Calculations on trigonal HfSe2SnTe2 (space group P3m1) with DFT-r2SCAN (remark: doubtful: it includes the strain energy of another functional's geometry) yield a heat of formation of -0.8 eV per atom.
With DFT (LDA), we obtain for triclinic ordered CsGaBr2.5Cl0.5 (space group P1) (remark: doubtful: it includes the strain energy of another functional's geometry) a heat of formation of -1.5 eV per atom.